Computed values

crystal & functional & Eckart tunneling factor at the highest transition state (100 °C) & Eckart tunneling factor at the highest transition state (200 °C) & Eckart tunneling factor at the highest transition state (300 °C) & Eckart tunneling factor at the highest transition state (400 °C) \\
\hline
the gas-phase oxidative addition Ir(CH2CHCH2)(CO)2 + CH4 → IrH(CH2CHCH2)(CH3)(CO)2 & ωB97M-V//ωB97X-D3(BJ) & 1.8 & 1.4 & 1.3 & 1.2 \\
homogeneous gas-phase protolytic reaction between Nb(NH$_{2}$)Cl$_{4}$ and NH$_{3}$ producing Nb(NH$_{2}$)$_{2}$Cl$_{3}$ and HCl & ωB97M-V//ωB97X-D3(BJ) & 1 & 1 & 1 & 1 \\